At the r2SCAN level, V2Rh9Pt (P4/mmm) (remark: metallic, and in good metals electrons carry most of the heat) shows a B/G of 1.81, a longitudinal sound velocity vL of 6.23 km s⁻¹, a S-wave velocity VS of 3.51 km s⁻¹, a Debye velocity of 3.91 km s⁻¹, a θD of 486 K and an amorphous limit of the lattice thermal conductivity of 1.3 W/m-K. At the r2SCAN level, ScZr8 (No. 191) shows a stiffness coefficient c11 of 176 GPa, a stiffness coefficient c12 of 59.6 GPa, a stiffness coefficient c13 of 39.1 GPa, a stiffness coefficient c33 of 211 GPa and a stiffness coefficient c44 of 44.2 GPa. According to r2SCAN, Hf2Pt9Ta (No. 123) has a magnitude of e²qQ/h at the Ta site of 505 MHz and a highest-frequency Ta NQR line of 108 MHz. According to r2SCAN+rVV10, BaAu2GeS4 (I222) has an E above hull of 16 meV/atom, a cohesive energy (E_coh) of 4.14 eV/atom, a crystallographic density Dx of 6.17 g/cm3 and a heat of formation with spin-orbit effects included of -0.849 eV/atom. At the r2SCAN+rVV10 level, C36H38 (No. 2) shows an effective mass of electrons along the crystallographic a axis of 2.7 m_0. According to r2SCAN+U, NiMn4O8 (C2/m) has a ∂Eg/∂p of -29.2 meV/GPa, a calculated dE_g/d ln V of 2.60 eV, a calculated hydrostatic deformation potential of the lowest direct gap (dE/d ln V) of 1.40 eV, a d ln M/d ln V of 0.22 and a bulk modulus B of 88.9 GPa. According to r2SCAN, AgAs2CuMg2 (No. 6) has an average volume per atom of 18.5 Å³/atom. At the r2SCAN level, AsO6RbW (No. 149) shows a formation energy from the elements of -1.89 eV/atom. At the r2SCAN level, BCaCo2P (No. 107) shows an unscreened plasma frequency of 3.45 eV, a root mean square (RMS) electron velocity on the Fermi surface of 4.47 ×10⁵ m/s, a product of electrical resistivity ρ and carrier mean free path λ of 18.9 ×10⁻¹⁶ Ω m², a minimum unscreened plasma frequency of 3.18 eV, a ħω_p (max) of 3.94 eV and a figure of merit ρλ along the optimal transport axis of 16.9 ×10⁻¹⁶ Ω m². According to r2SCAN + SOC, Br7RbSr3 (No. 12) has a bandgap (r2SCAN, SOC included) of 4.58 eV. According to r2SCAN, Na2Li(NH2)3 (P42/m) has an effective mass of electrons in the (001) plane of 0.47 m_0 and an effective electron mass in the c direction of 0.52 m_0. According to r2SCAN+rVV10 shifted to the HSE06 gap, CsMnTe2 (No. 12) has a calculated E_onset − Eg of 0.61 eV, a direct optical absorption onset E_onset at 10 μm⁻¹ of 1.00 eV, a direct optical absorption coefficient α at λ = 589 nm of 13 per μm and a photovoltaic efficiency limit of a 0.5 μm film from direct optical transitions of 4.9 %.